Simulation summary

r²SCAN run on BeHg3Te4 (space group I-42m, No. 121), carriers: holes, per-atom: 0.05 finished: r2SCAN-calculated critical temperature for superconductivity at a hole doping level of 0.05 per atom = 0.0 K, superconducting Tc from an anisotropic r2SCAN calculation at a hole concentration of 0.05 per atom = 0.0 K, r2SCAN electron-phonon coupling constant λ at a doping of 0.05 holes per atom = 0.207, logarithmic average phonon frequency ω_log at 0.05 holes per atom in r2SCAN = 7.8 meV
r²SCAN run on ZnMgSi2P4 (space group I-4, No. 82), carriers: holes, per-atom: 0.05 finished: r2SCAN-calculated critical temperature for superconductivity at a hole doping level of 0.05 per atom = 3.8 K, superconducting Tc from an anisotropic r2SCAN calculation at a hole concentration of 0.05 per atom = 4.4 K, r2SCAN electron-phonon coupling constant λ at a doping of 0.05 holes per atom = 0.53, logarithmic average phonon frequency ω_log at 0.05 holes per atom in r2SCAN = 24.5 meV
r²SCAN run on SnIn2CdP4 (space group I-42m, No. 121), carriers: holes, per-atom: 0.05 finished: r2SCAN-calculated critical temperature for superconductivity at a hole doping level of 0.05 per atom = 0.0 K, superconducting Tc from an anisotropic r2SCAN calculation at a hole concentration of 0.05 per atom = 0.0 K, r2SCAN electron-phonon coupling constant λ at a doping of 0.05 holes per atom = 0.182, logarithmic average phonon frequency ω_log at 0.05 holes per atom in r2SCAN = 13.9 meV